Formula  Space group  System  Functional  Result  measured
Mn1 Si2 Ti1  #55  (021) face  DFT-r2SCAN  γ_surf 1.9 J/m^2  -
Bi1 In2 Pr1  #123  -  DFT-r2SCAN  density ρ 8.56 g/cc; decomposition energy (negative if stable) 63 meV atom⁻¹; electronic DOS g(EF) 0.43 per eV per atom  -
S2 Te1 Zn3  #9  -  G0W0@r2SCAN (with r2SCAN's spin-orbit coupling added)  calculated lowest direct energy gap at the G0W0 level including spin–orbit interaction 2.79 eV; calculated minimum direct gap minus fundamental gap from G0W0 with spin-orbit coupling 0.00 eV  -
HfTiNbC3  Imm2  (010) surface  DFT-r2SCAN  work function φ 3.7 eV  -
orthorhombic V2C  -  S_{i} defect  DFT-r2SCAN  ΔM_tot of the cell on adding one S atom 0.00 μ_B  -
Au1 In1 Mg1  #216  -  DFT-r2SCAN  modulus of rigidity (G) 23 GPa; Young's modulus E 63 GPa  -
Al2 Ca1 Se4  #70  (001) face  DFT-r2SCAN  γ_surf 0.4 J/m^2  -
CdAsP  I212121  -  DFT-HSE06  calculated band gap 1.1 eV  -
Ca1 Cu2 O4  #88  -  DFT-HSE06  calculated band gap 2.3 eV  -
Ge2 Ta1 Ti2  #127  -  DFT-r2SCAN  E_f -0.6 eV atom⁻¹  -
Ba2 In1 Se5 Sm1  #36  -  r2SCAN+rVV10  density ρ 5.73 g/cc; decomposition energy (negative if stable) -11 meV atom⁻¹  -
AgBO2  Cc  N on O's site  the study of a defect (r2SCAN, along one configuration coordinate)  HR factor of the defect 5.7; acceptor emission bandwidth at RT 0.503 eV  -
Au1 Nb3  #223  (321) face  r2SCAN+rVV10  work function φ 4.0 eV  -
Mg3Nb2O8  C2/m  -  DFT-r2SCAN  E_f -2.8 eV atom⁻¹  -
Li4 O5 Sc2  #160  -  DFT-r2SCAN  incompressibility 106 GPa  -
O3 W1  #221  NM calculation  DFT-r2SCAN  calculated direct band gap 2.03 eV  O3 W1 (P21/c): smallest direct gap = 3.5 eV (direct optical gap, photoelectrochemical)
Mg8Tl  I4/mmm  -  DFT-r2SCAN  volume 22 Å3/atom  -
SrPb3S4  Cmmm  -  r2SCAN+rVV10  modulus of rigidity (G) 32 GPa; Young's modulus E 81 GPa  -
Rb2LiTbCl6  Fm-3m  -  r2SCAN+rVV10  modulus of rigidity (G) 15 GPa; Young's modulus E 37 GPa  -
Ge3 Hf3 Ta2  #193  -  DFT-r2SCAN  E_f -0.7 eV atom⁻¹  -
Ba3MgTaNbO9  P3m1  -  DFT-r2SCAN  net spin moment 0.0 Bohr magnetons per atom  -
6H-Ba3Cr2MoO9  -  (11-20) face, slab: large  RPBE  RPBE-calculated hydrogen adsorption energy ΔE_H* -0.333 eV  -
Ca3AuN  Pnma  -  DFT-r2SCAN  incompressibility 59 GPa  -
Mn3 Ru13  #38  -  DFT-r2SCAN  net spin moment 0.1 Bohr magnetons per atom  -
Sc10 Sn3 Te3  #189  -  DFT-r2SCAN  modulus of rigidity (G) 44 GPa; Young's modulus E 111 GPa  -
Bi2 Pd1 Pt2  #166  -  r2SCAN+rVV10  E_f -0.2 eV atom⁻¹  -
Ho4Pd3AgAs4  Pm  (013) surface  DFT-r2SCAN  γ_surf 1.2 J/m^2  -
PbHgO2  R-3m  (11-20) surface, atoms: as cut, against: Si  band alignment in G0W0 (on r2SCAN's bands)  E_vac − E_VBM at the G0W0 level 5.47 eV; electron affinity χ at the G_0W_0 level 3.25 eV; CBO with respect to Si (G₀W₀) 1.37 eV; G0W0 valence band offset (hole barrier from silicon) -0.46 eV; lower of the G0W0 electron and hole injection barriers from silicon -0.46 eV  -
Al1 Bi5 Ge1 O12  #5  -  DFT-r2SCAN  modulus of rigidity (G) 38 GPa; Young's modulus E 104 GPa  -
Ba1 Cu1 O5 Pr2  #127  (001) face  r2SCAN+rVV10  γ_surf 1.5 J/m^2  -
RbCa2As5  Cmc21  -  r2SCAN+rVV10  net spin moment 0.0 Bohr magnetons per atom  -
Co2NiGe2  Pmma  -  DFT-PBEsol  incompressibility 201 GPa  -